DFT results

Q: What does DFT-r2SCAN give for interstitial hydrogen close to the interface of o-Hf0.5Zr0.5O2(100) with amorphous Al2O3 (0.2 Å into the orthorhombic Hf0.5Zr0.5O2 from interface 2, bonded to 1 O at charge +1, bonded to 1 Al at charge -1) (remark: one site in one model; a metastable level in HSE06; the H stays a proton, with its electrons on the stack's own atoms; its depth differs with its charge; the same calculation in HSE06 missed its lab check)?
A: The ε(0/-1) − E_VBM (orthorhombic Hf0.5Zr0.5O2) is 1.66 eV.

Task: estimate the TASK result for a near-interface V_O–S defect in the o-Hf0.5Zr0.5O2(100)/a-SiO2 stack (0.7 Å into the orthorhombic Hf0.5Zr0.5O2 from interface 1) (remark: one site in one model; a metastable level in HSE06; includes a wider rearrangement of the stack; the same calculation in HSE06 missed its lab check).
Answer: ε(+4/+3) − E_VBM (orthorhombic Hf0.5Zr0.5O2) 0.94 eV and ε(+3/+2) − E_VBM (orthorhombic Hf0.5Zr0.5O2) 1.22 eV